Calculated properties

Formula & Symmetry & Case & Functional & Remark & Result \\
\hline
tetragonal SrTiO3 & I4/mcm & Hg on Ti's site, net spin 0 μB at charge 0 and 1 μB at charge -1, in a metastable form at charge 0 & HISS + one-dimensional multiphonon theory with HSE06 coupling & one charge is never the lowest (negative U); depends on the cell's size; may include a distortion of the host itself; other routes probably dominate; such values missed their lab check badly, and real capture can be far faster & direct multiphonon-emission cross section for valence-band hole capture at room temperature, q = -1 7.5e-15 cm² \\
cluster of 5 Sn atoms on Ir(111) & - & most stable configuration found, no reaction with the surface & RPBE & the same calculation in r2SCAN+rVV10 missed its lab check & island binding energy per atom with respect to well-separated adatoms (> 0 if bound) -0.01 eV; E_(N−1) + E1 − EN (adsorbed clusters and isolated adatom) -0.06 eV; cluster binding energy per atom with respect to atoms in vacuum (> 0 if bound) 4.06 eV; dissociation energy into adsorbed 3-atom and 2-atom clusters -0.19 eV \\
zinc-blende gallium(III) arsenide & F-43m & carbon replacing arsenic paired with a vacancy on the arsenic sublattice (C_As–V_As), total magnetic moment 0 μB for q = 0 and 1 μB for q = -1, metastable configuration at q = 0 & HISS & one charge is never the lowest (negative U); such values missed their lab check & FWHM at 0 K of the luminescence from hole capture by a centre of charge -1 0.16 eV \\
substitutional C on the Si site near the Al2O3/4H-SiC(0001) interface & - & 4H-SiC(0001) Si face against Al2O3, interface 1, 3.4 Å into the 4H-SiC, 4 C nearest neighbours & HSE06 & one site in one model; one charge is only metastable; this method missed its lab check & vertical transition level for charge -2 to -1 above the VBM of 4H-SiC 2.31 eV; E_relax after vertical transition (-2 → -1) 0.84 eV; ΔQ = (Σ mi ΔR_i²)^½ between charge states -1 and -2 1.3 amu^½ Å \\
monoclinic hafnia & - & zirconium replacing hafnium paired with a vacancy on the oxygen sublattice (Zr_Hf–V_O), charge -1, spin 1/2, on the O site with 4 Hf at a mean 2.20 Å, about C1 symmetry, nucleus: O with 2 Hf at 2.00 to 2.08 Å and 1 Zr at 2.12 Å, 2.12 Å from the atom with the most spin & DD-PBE0 on HSE06 geometries & - & isotropic ¹⁷O hyperfine constant A_iso -0.80 MHz; ¹⁷O dipolar hyperfine coupling T (A∥ = a_iso + 2T) -3.37 MHz; ¹⁷O quadrupole coupling constant 0.93 MHz; net spin within the atom's Voronoi cell 0.051 electrons \\
substitutional Zn on an Al site near the amorphous Al2O3/amorphous InGaZnO4 interface & - & at a depth of 1.3 Å in amorphous Al2O3 from interface 2, 4-fold coordinated by O & HSE06 & one site in one model; the glass itself may hold the carrier; this method missed its lab check & defect level (0/-1) above EV of a-InGaZnO4 0.98 eV; trap depth below the conduction band of amorphous InGaZnO4, 0/-1 transition 1.64 eV; defect level (0/-1) above EV of a-Al2O3 0.80 eV; trap depth below the conduction band of amorphous Al2O3, 0/-1 transition 4.64 eV \\
initially bare Si(111), with adatoms and rest atoms (2×2), after adsorbing 7.8 I per nm² & - & removal of one surface atom as SiI2(g), 1.53 nm² cell & r²SCAN+rVV10 & not checked against measurements; a rebuilt layer, which a real surface needn't reach; an upper bound & energy of removal at the most favourable site found, using surface ligands where any are needed 2.34 eV \\
tungsten diselenide & - & Se primary knock-on atom (PKA), 2H, atom with 3 W neighbours, 150-atom supercell, 0 K, lattice constants from r2SCAN+rVV10, PKA direction ≈3° from [0001], 47° from the direction to a bonded neighbour, path passing 0.2 Å from the Se atom 3.3 Å along it & r²SCAN molecular dynamics & not checked against measurements; from the kinematics of one head-on collision with a free atom & minimum xenon ion kinetic energy to reach the recoil threshold for any stable defect 43.7 eV; threshold electron energy for any lasting knock-on damage 819 keV \\
a-InGaO (In:Ga = 2:1) & - & O atom (bonded to 2 In and 1 Ga; 2.68 Å from the defect) at an O vacancy holding two H (charge 0; as two H on metals; the missing O was bonded to 4 In; nearest metals In at 2.2 Å, In at 2.2 Å, In at 2.3 Å, In at 2.4 Å and Ga at 3.7 Å) & HSE06 on r²SCAN geometries & such values missed their lab check; a learned potential made the glass & oxygen-17 quadrupolar coupling C_Q 5.93 MHz \\
In-Ga-Zn oxide (amorphous, 1:3:6 metal atomic ratio) & - & Ga atom (bonded to 4 O; 2.93 Å from the defect) at an O vacancy holding one H (charge +1; as H on metal; the missing O was bonded to 1 Ga and 3 Zn; nearest metals Zn at 1.8 Å, Zn at 1.8 Å, Zn at 2.7 Å, Zn at 2.9 Å and Ga at 2.9 Å) & LAK on r²SCAN geometries & such values missed their lab check; a learned potential made the glass; includes a lasting rearrangement of the glass & quadrupole interaction constant C_Q of the ⁷¹Ga nucleus -16.0 MHz \\
the reaction MoH2Cp2* + O* → MoH2(cyclo[CCHCHCHCH])(Cp)* + OH* on Mo(110) & - & - & RPBE//rev-vdW-DF2 & this method puts whole depositions too far uphill; an adsorbate's ring lies on the surface, and has nearly left its metal & reaction energy at infinite separation of the adsorbed species 0.19 eV \\
indium gallium zinc oxide & R3m & titanium replacing indium (Ti_In), ordered structure, +1 charge state & PBEsol (partly with r²SCAN force constants) + T-matrix & not checked against measurements; the defect's scattering is probably a little low; a charged defect's resonance can depend on the cell's size; the real, disordered material conducts heat much less well & frequency of the lowest phonon-scattering resonance, sharp or broad, determined from scattering phase shifts 2.4 THz \\
In-Ga-Zn oxide (amorphous, 2:1:3 metal atomic ratio) & - & O atom (bonded to 2 In, 1 Ga and 1 Zn at 1.94 to 2.42 Å), sample 4, generated by quenching, no defect introduced & LAK on r²SCAN geometries & such values missed their lab check; a learned potential made the glass & oxygen-17 quadrupolar coupling C_Q 1.91 MHz \\
amorphous In-Ga-Zn oxide (In:Ga:Zn = 1:4:1) & - & O atom (bonded to 2 Ga and 1 Zn; 3.10 Å from the defect) at an O vacancy (charge 0; the missing O was bonded to 2 Ga and 1 Zn; nearest metals Ga at 1.6 Å, Zn at 1.7 Å, Ga at 2.2 Å, Ga at 2.6 Å and In at 3.3 Å) & LAK on r²SCAN geometries & such values missed their lab check; a learned potential made the glass & oxygen-17 quadrupolar coupling C_Q 5.55 MHz \\
aqueous-phase Si–O bond cleavage of Si(NH2)(OH)2–OSiH3 (silicon oxynitride cluster) by HF2⁻ in the presence of NH4⁺ & - & associative reaction path, 1 M etchant as a preformed complex, 3 added explicit waters & PBE0-D3(BJ)/SMD//B3LYP-D4 & this method missed its lab check & Gibbs free energy of the reactant complex relative to the separated reactants at 25 °C -2.7 kJ/mol; free energy of the Si–F bond-forming transition state TS1 relative to the isolated reactants at 25 °C 19.4 kJ/mol; free energy of intermediate 1 (adduct) at 25 °C with respect to the separated reactants -30.6 kJ/mol; Gibbs free energy change ΔG on going from the separated reactants to the second TS (Si–F bond formation) at 25 °C 22.8 kJ/mol; second-intermediate free energy referenced to the free reactants (adduct, 25 °C) -17.1 kJ/mol; Gibbs free energy of TS3 (Si-O bond cleavage) relative to the separated reactants at 25 °C 32.8 kJ/mol \\
extra Sn atom in amorphous phosphosilicate with eight Si per P & - & net charge +1, Fermi energy at midgap, cell average over ground-state sites & PBEsol on r²SCAN geometries & not checked against measurements; the glass is a bond-switching model & solution energy referenced to bulk Sn 2.07 eV; solution energy relative to a free tin atom -1.50 eV \\
pristine (10-10) facet of hexagonal wurtzite ZnO & - & etch step F2(g) → 2 F (each on 2 Zn) (F2 breaking its F-F bond), computational cell spanning 1.34 nm² in the surface plane & HSE06-D3(BJ)//r²SCAN+rVV10 & its electronic state is in doubt & theoretical band gap of the thin slab with adsorbed products, including surface states 0.15 eV \\
Ga3AlP4 & P-43m & Fe on Al's site, an ordered alloy, with the pure elements as reservoirs & r²SCAN with HSE06 band edges & not checked against measurements & formation energy (EF = Eg/2) 2.00 eV; stable charge state q at midgap EF -1 e \\
anatase TiO2 & I41/amd & Au on Ti's site, with the pure elements as reservoirs & HSE06 & a hybrid suits this metal reservoir poorly; not checked against measurements & formation energy (EF = Eg/2) 12.11 eV; stable charge state q at midgap EF 1 e; charge-state +1 formation energy (EF at the VB maximum) 10.27 eV; charge-state -1 formation energy (EF at the VB maximum) 14.24 eV; charge-state -3 formation energy (EF at the VB maximum) 19.73 eV \\
rutile SnO2 & P42/mnm & Cr on Sn's site, charge +2, spin 1, about C2v symmetry, nucleus: Sn with 6 O at 2.02 to 2.24 Å, 3.58 Å from the atom with the most spin, mean of 2 alike & HSE06 & the isotropic part lacks core polarization & isotropic ¹¹⁹Sn hyperfine coupling constant A_iso -27.1 MHz; axial component b of the tin-119 hyperfine tensor (A∥ = A_iso + 2b) -0.85 MHz \\
cubic Y2O3 & Ia-3 & Mn on Y's site, on the Y site with 6 O neighbours at a mean 2.28 Å, net spin 4 μB at charge +2 and 3 μB at charge +1 & HSE06 & the same atoms are lower as another defect; such values missed their lab check & effective phonon frequency ħΩ for charge state +2 in the +2/+1 configuration coordinate diagram 31 meV; Franck–Condon energy EFC in final charge state +1, from the ground-state geometry of initial charge state +2 1.48 eV; Huang-Rhys parameter for charge state +1, from the relaxed geometry of charge state +2 38; effective phonon frequency ħΩ for charge state +1 in the +2/+1 configuration coordinate diagram 35 meV; free-to-bound emission linewidth at 0 K (electron capture in charge state +2) 0.62 eV \\
bare (001) surface of the monoclinic polymorph of ZrO2 & - & ordered monolayer of the amine C8H19N (R-NH2 → RNH2*, R = octyl), 2-molecule cell, 2.48 molecules/nm² & BEEF-vdW on rev-vdW-DF2 geometries & this kind of calculation missed its lab check; such changes were mostly too negative; the surface may rebuild to a lower form; includes a rearrangement of the surface & work function change upon coating (vacuum level shift, no band bending) -1.57 eV \\
a-InZnO (In:Zn = 1:3) & - & O atom (bonded to 4 Zn at 1.92 to 2.04 Å), sample 6, generated by quenching, no defect introduced & r²SCAN with semicore states & such values missed their lab check; a learned potential made the glass & oxygen-17 quadrupolar coupling C_Q -1.48 MHz \\
gas-phase dissociation SeCl(NEt2) → SeCl + NEt2 & - & - & ωB97M-V//ωB97X-D3(BJ) & not checked against measurements & bond dissociation energy at 0 K 2.27 eV \\